First-principles data

Zr2TiVN4 (R3m) by GGA-PBEsol → D(E) averaged from about 0.4 eV below to about 0.4 eV above E<sub>F</sub> 0.497 states/eV per atom
CoNiV4Se8 (P-1) by BEEF-vdW (remark: doubtful: it includes the strain energy of another functional's geometry) → ΔE<sub>mix</sub> vs. C2/m NiV<sub>2</sub>Se<sub>4</sub> and C2/m CoV<sub>2</sub>Se<sub>4</sub> -0.490 meV per atom
VPd<sub>2</sub>Zn (No. 123) by r²SCAN → cell length a 2.745 angstrom, length of lattice vector c 7.379 angstrom, density 9.828 g/cc, ⟨d<sub>NN</sub>⟩ 2.672 angstrom, minimum nearest-neighbour distance 2.667 angstrom
Bi<sub>2</sub>InSe<sub>4</sub>I (No. 12) by r²SCAN → cell length a 13.33 angstrom, b lattice parameter 4.084 angstrom, length of lattice vector c 10.05 angstrom
Pd<sub>2</sub>Ni<sub>3</sub> (10-11) surface (No. 166), d<sub>slab</sub> = 4.5 Å by vdW-DF2 (remark: doubtful: it includes the strain energy of another functional's geometry) → surface energy 1.23 J m-2
GdIrIn (P31m), Mn substituting for Ir (next to 6 Gd and 3 In), 1 in 9 by SevenNet-0 (machine-learned potential) → substitution energy 1.42 eV
Zn<sub>2</sub>SnSe<sub>3</sub>S (No. 8) by HSE → strong-absorption edge at α = 10 × 10⁴ cm⁻¹ 3.011 eV, reflectivity R(λ = 589 nm) 20.63 %, refractive index at 589 nm 2.654, k (589 nm) 0.155, refractive index at 193 nm 2.369, k (193 nm) 1.830
Zr<sub>4</sub>Ta<sub>2</sub>C<sub>5</sub> (No. 12) by MS0 → calculated electronic band gap 0.00 eV
Nb3IrPt2 (P4/mmm), (101) surface, 5.5 Å film by r²SCAN → D(E) averaged from about 0.2 eV below to about 0.2 eV above E<sub>F</sub> 1.017 states/eV per atom
ramsdellite TiO<sub>2</sub>, Ca<sub>Ti</sub> center, doped with 12.5% calcium by GGA-PBEsol → total spin magnetic moment of the cell 2 Bohr magnetons, highest spin magnetic moment among all atomic sites 0.621 Bohr magnetons
Y<sub>3</sub>In<sub>3</sub>ZrTe<sub>8</sub> (No. 166), Hf<sub>Y</sub> center, 1 in every 6 substituted by r²SCAN → cell length a 8.559 angstrom, length of lattice vector c 24.23 angstrom, average nearest-neighbor distance at the 6-coordinate dopant site 2.938 angstrom, relative variation of the volume per atom -1.957 %
AgF (No. 194), Hg<sub>Ag</sub> center, 1 in every 18 substituted by HSE → calculated largest energy gap near the Fermi level 1.058 eV, calculated highest occupied to lowest unoccupied eigenvalue gap 0.000 eV; vs experiment: undoped AgF (Fm-3m): band gap = 2.8 eV
Ga2Al2PSb2As (Pmm2) by r²SCAN → bulk modulus B<sub>0</sub> 66 GPa
NaTiAlTaO6 (R3) by SevenNet-0 (machine-learned potential) → cell volume per atom 11.8 Å³ per atom
Sr2Ag4ZnSn3 (C222), Eu substituting for Sr, 1 in 6 by GGA-PBEsol → cell length a 6.460 angstrom, b lattice parameter 6.486 angstrom, length of lattice vector c 11.26 angstrom, average nearest-neighbor distance at the 16-coordinate dopant site 3.551 angstrom, relative variation of the volume per atom -0.676 %
AgBiSBr<sub>2</sub> (No. 63), As<sub>S</sub> center, 1 in every 6 substituted by PET-OMAD-S (machine-learned potential) (remark: doubtful: it includes the strain energy of another functional's geometry) → substitution energy 1.23 eV
orthorhombic PbZrO<sub>3</sub>, Ag<sub>Pb</sub> center (8-fold site), 1 in every 8 substituted by HSE → calculated largest energy gap near the Fermi level 3.119 eV, calculated highest occupied to lowest unoccupied eigenvalue gap 0.772 eV, total spin magnetic moment of the cell 1 Bohr magnetons, highest spin magnetic moment among all atomic sites 0.237 Bohr magnetons
ordered Cs<sub>0.5</sub>K<sub>0.5</sub>NaTe (No. 164) by GGA-PBEsol → C<sub>13</sub> 8.15 GPa, C<sub>33</sub> 20.08 GPa, C<sub>44</sub> 9.94 GPa, Poisson's ratio (Hill) 0.223, isotropic aggregate V<sub>P</sub> 2.885 km/s, transverse wave speed c<sub>T</sub> in a polycrystalline solid 1.723 km/s
MgIrZn (110) surface (No. 107), d<sub>slab</sub> = 4.4 Å by r²SCAN → surface energy 1.45 J m-2
Ti<sub>2</sub>Ag (No. 139), Na<sub>Ag</sub> center, doped with 11.1% sodium by HSE → D(E) averaged from about 0.4 eV below to about 0.4 eV above E<sub>F</sub> 0.501 states/eV per atom
ordered Ta<sub>0.75</sub>Nb<sub>0.25</sub>AsSe (No. 5) by r2SCAN+SOC (remark: doubtful: the cell and its end members may not have kept one structure) → ΔE<sub>mix</sub> vs. Immm TaAsSe and Immm NbAsSe -0.910 meV per atom
Nb<sub>4</sub>Ir<sub>3</sub>Rh (No. 47) by HSE → D(E) averaged from about 0.4 eV below to about 0.4 eV above E<sub>F</sub> 0.659 states/eV per atom
CaTl<sub>2</sub>Br<sub>4</sub> (100) surface (No. 12), d<sub>slab</sub> = 12.2 Å by r²SCAN → electron affinity χ 2.67 eV
Rh<sub>2</sub>Cu<sub>3</sub>Ni<sub>3</sub>Pd<sub>4</sub> (No. 139) by PET-OMat-S (machine-learned potential) → transverse wave speed c<sub>T</sub> in a polycrystalline solid 2.458 km/s, Debye characteristic temperature from elastic data 347.2 K